At the transition-state theory on CCSD(T)//PBE0-D3(BJ) level, the gas-phase reaction AgEt → AgH + C2H4 (remark: not checked against measurements) shows a log10 of the high-pressure-limit rate constant in s⁻¹ at 200 °C of -12.5, a log10 of the high-pressure-limit rate constant in s⁻¹ at 300 °C of -8.0 and a log10 of the high-pressure-limit rate constant in s⁻¹ at 400 °C of -4.9.
At the transition-state theory on r2SCAN-D4//PBE0-D3(BJ) level, the gas-phase reaction SiF3(OtBu) → SiF3(OH) + Me2C=CH2 (remark: not checked against measurements) shows a log10 of the high-pressure-limit rate constant in s⁻¹ at 200 °C of -6.2, a log10 of the high-pressure-limit rate constant in s⁻¹ at 300 °C of -2.6 and a log10 of the high-pressure-limit rate constant in s⁻¹ at 400 °C of 0.0.
According to transition-state theory on CCSD(T)//PBE0-D3(BJ), the gas-phase reaction ZrCl3(NHtBu) → ZrCl3(NH2) + Me2C=CH2 (remark: not checked against measurements) has a log10 of the high-pressure-limit rate constant in s⁻¹ at 200 °C of -15.3, a log10 of the high-pressure-limit rate constant in s⁻¹ at 300 °C of -10.1 and a log10 of the high-pressure-limit rate constant in s⁻¹ at 400 °C of -6.4.
According to transition-state theory on r2SCAN-D4//PBE0-D3(BJ), the gas-phase reaction ZnCl(NMe2) → ZnHCl + MeN=CH2 (remark: not checked against measurements) has a log10 of the high-pressure-limit rate constant in s⁻¹ at 200 °C of -5.4, a log10 of the high-pressure-limit rate constant in s⁻¹ at 300 °C of -2.1 and a log10 of the high-pressure-limit rate constant in s⁻¹ at 400 °C of 0.3.
At the transition-state theory on PBE0-D3(BJ) level, the gas-phase reaction MoEt5 → MoHEt4 + C2H4 (remark: not checked against measurements) shows a log10 of the high-pressure-limit rate constant in s⁻¹ at 200 °C of 0.9, a log10 of the high-pressure-limit rate constant in s⁻¹ at 300 °C of 3.0 and a log10 of the high-pressure-limit rate constant in s⁻¹ at 400 °C of 4.6.
According to transition-state theory on PBE0-D3(BJ), the gas-phase reaction Te(OMe)2 → TeH(OMe) + HCHO (remark: not checked against measurements) has a log10 of the high-pressure-limit rate constant in s⁻¹ at 200 °C of -6.2, a log10 of the high-pressure-limit rate constant in s⁻¹ at 300 °C of -2.8 and a log10 of the high-pressure-limit rate constant in s⁻¹ at 400 °C of -0.4.
At the transition-state theory on ωB97M(2)//PBE0-D3(BJ) level, the gas-phase reaction SnCl3(NEt2) → SnCl3(NHEt) + C2H4 (remark: not checked against measurements) shows a log10 of the high-pressure-limit rate constant in s⁻¹ at 200 °C of -18.1, a log10 of the high-pressure-limit rate constant in s⁻¹ at 300 °C of -12.6 and a log10 of the high-pressure-limit rate constant in s⁻¹ at 400 °C of -8.7.
At the transition-state theory on CCSD(T)//PBE0-D3(BJ) level, the gas-phase reaction InH2(OEt) → InH2(OH) + C2H4 (remark: not checked against measurements) shows a log10 of the high-pressure-limit rate constant in s⁻¹ at 200 °C of -15.0, a log10 of the high-pressure-limit rate constant in s⁻¹ at 300 °C of -10.0 and a log10 of the high-pressure-limit rate constant in s⁻¹ at 400 °C of -6.5.
According to transition-state theory on ωB97M-V//PBE0-D3(BJ), the gas-phase reaction SeH(OH) → Se + H2O (remark: not checked against measurements; the products need a change of spin) has a log10 of the high-pressure-limit rate constant in s⁻¹ at 200 °C of -6.8, a log10 of the high-pressure-limit rate constant in s⁻¹ at 300 °C of -3.3 and a log10 of the high-pressure-limit rate constant in s⁻¹ at 400 °C of -0.8.
At the transition-state theory on r2SCAN-D4//PBE0-D3(BJ) level, the gas-phase reaction AsH2(vinyl) → AsH3 + C2H2 (remark: not checked against measurements) shows a log10 of the high-pressure-limit rate constant in s⁻¹ at 200 °C of -25.5, a log10 of the high-pressure-limit rate constant in s⁻¹ at 300 °C of -18.7 and a log10 of the high-pressure-limit rate constant in s⁻¹ at 400 °C of -13.9.
According to transition-state theory on ωB97M-V//PBE0-D3(BJ), the gas-phase reaction SiCl3(NMe2) → SiHCl3 + MeN=CH2 (remark: not checked against measurements) has a log10 of the high-pressure-limit rate constant in s⁻¹ at 200 °C of -22.4, a log10 of the high-pressure-limit rate constant in s⁻¹ at 300 °C of -16.2 and a log10 of the high-pressure-limit rate constant in s⁻¹ at 400 °C of -11.8.
According to transition-state theory on r2SCAN-D4//PBE0-D3(BJ), the gas-phase reaction GeH3Me → GeH2 + CH4 (remark: not checked against measurements) has a log10 of the high-pressure-limit rate constant in s⁻¹ at 200 °C of -12.1, a log10 of the high-pressure-limit rate constant in s⁻¹ at 300 °C of -7.5 and a log10 of the high-pressure-limit rate constant in s⁻¹ at 400 °C of -4.3.
According to transition-state theory on r2SCAN-D4//PBE0-D3(BJ), the gas-phase reaction Zr(vinyl)(NMe2)3 → ZrH(NMe2)3 + C2H2 (remark: not checked against measurements; the saddle lies below the separated products) has a log10 of the high-pressure-limit rate constant in s⁻¹ at 200 °C of -7.7, a log10 of the high-pressure-limit rate constant in s⁻¹ at 300 °C of -4.0 and a log10 of the high-pressure-limit rate constant in s⁻¹ at 400 °C of -1.4.
According to transition-state theory on PBE0-D3(BJ), the gas-phase reaction V(NtBu)(OtBu)3 → V(NtBu)(OH)(OtBu)2 + Me2C=CH2 (remark: not checked against measurements) has a log10 of the high-pressure-limit rate constant in s⁻¹ at 200 °C of -9.7, a log10 of the high-pressure-limit rate constant in s⁻¹ at 300 °C of -5.5 and a log10 of the high-pressure-limit rate constant in s⁻¹ at 400 °C of -2.5.
At the transition-state theory on ωB97M(2)//PBE0-D3(BJ) level, the gas-phase reaction GeH3(NMe2) → GeH2 + HNMe2 (remark: not checked against measurements) shows a log10 of the high-pressure-limit rate constant in s⁻¹ at 200 °C of -11.3, a log10 of the high-pressure-limit rate constant in s⁻¹ at 300 °C of -7.0 and a log10 of the high-pressure-limit rate constant in s⁻¹ at 400 °C of -4.0.
According to transition-state theory on ωB97M-V//PBE0-D3(BJ), the gas-phase reaction AlCl2(StBu) → AlCl2(SH) + Me2C=CH2 (remark: not checked against measurements) has a log10 of the high-pressure-limit rate constant in s⁻¹ at 200 °C of -7.6, a log10 of the high-pressure-limit rate constant in s⁻¹ at 300 °C of -3.7 and a log10 of the high-pressure-limit rate constant in s⁻¹ at 400 °C of -1.0.
At the transition-state theory on PBE0-D3(BJ) level, the gas-phase reaction BH2(OEt) → BH3 + MeCHO (remark: not checked against measurements; the saddle lies below the separated products) shows a log10 of the high-pressure-limit rate constant in s⁻¹ at 200 °C of -8.6, a log10 of the high-pressure-limit rate constant in s⁻¹ at 300 °C of -4.7 and a log10 of the high-pressure-limit rate constant in s⁻¹ at 400 °C of -2.0.
At the transition-state theory on PBE0-D3(BJ) level, the gas-phase reaction TiCp2Et2 → TiCp2HEt + C2H4 (remark: not checked against measurements) shows a log10 of the high-pressure-limit rate constant in s⁻¹ at 200 °C of -1.9, a log10 of the high-pressure-limit rate constant in s⁻¹ at 300 °C of 0.7 and a log10 of the high-pressure-limit rate constant in s⁻¹ at 400 °C of 2.5.
At the transition-state theory on CCSD(T)//PBE0-D3(BJ) level, the gas-phase reaction Sc(OEt)3 → Sc(OH)(OEt)2 + C2H4 (remark: not checked against measurements) shows a log10 of the high-pressure-limit rate constant in s⁻¹ at 200 °C of -18.2, a log10 of the high-pressure-limit rate constant in s⁻¹ at 300 °C of -12.6 and a log10 of the high-pressure-limit rate constant in s⁻¹ at 400 °C of -8.7.
At the transition-state theory on r2SCAN-D4//PBE0-D3(BJ) level, the gas-phase reaction InH2(NEtMe) → InH3 + MeN=CHMe (remark: not checked against measurements) shows a log10 of the high-pressure-limit rate constant in s⁻¹ at 200 °C of 0.3, a log10 of the high-pressure-limit rate constant in s⁻¹ at 300 °C of 2.6 and a log10 of the high-pressure-limit rate constant in s⁻¹ at 400 °C of 4.2.
At the transition-state theory on ωB97M-V//PBE0-D3(BJ) level, the gas-phase reaction B(OiPr)3 → BH(OiPr)2 + Me2CO (remark: not checked against measurements) shows a log10 of the high-pressure-limit rate constant in s⁻¹ at 200 °C of -16.3, a log10 of the high-pressure-limit rate constant in s⁻¹ at 300 °C of -11.0 and a log10 of the high-pressure-limit rate constant in s⁻¹ at 400 °C of -7.2.
At the transition-state theory on CCSD(T)//PBE0-D3(BJ) level, the gas-phase reaction BCl2(NHMe) → BHCl2 + HN=CH2 (remark: not checked against measurements) shows a log10 of the high-pressure-limit rate constant in s⁻¹ at 200 °C of -18.0, a log10 of the high-pressure-limit rate constant in s⁻¹ at 300 °C of -12.6 and a log10 of the high-pressure-limit rate constant in s⁻¹ at 400 °C of -8.7.
According to transition-state theory on PBE0-D3(BJ), the gas-phase reaction Ti(OEt)4 → TiH(OEt)3 + MeCHO (remark: not checked against measurements; the saddle lies below the separated products) has a log10 of the high-pressure-limit rate constant in s⁻¹ at 200 °C of -10.7, a log10 of the high-pressure-limit rate constant in s⁻¹ at 300 °C of -6.4 and a log10 of the high-pressure-limit rate constant in s⁻¹ at 400 °C of -3.5.
At the transition-state theory on PBE0-D3(BJ) level, the gas-phase reaction Ti(NMe2)3(OiPr) → Ti(NMe2)3(OH) + propene (remark: not checked against measurements) shows a log10 of the high-pressure-limit rate constant in s⁻¹ at 200 °C of -15.5, a log10 of the high-pressure-limit rate constant in s⁻¹ at 300 °C of -10.4 and a log10 of the high-pressure-limit rate constant in s⁻¹ at 400 °C of -6.8.